Computed values

Compound & Symmetry & experiment & Theory & Calculated band gap [eV] \\
\hline
Y3Ir3Si & C2/m & - & DFT-r2SCAN & 0.00 \\
GeAs2Te4 & P63mc & - & DFT-HSE06 & 0.00 \\
wurtzite magnesium telluride & - & band gap 3.49 eV (β, wurtzite, direct) & DFT-HSE06 & 3.36 \\
Gd8V7O24 & P-1 & - & DFT-HSE06 & 1.92 \\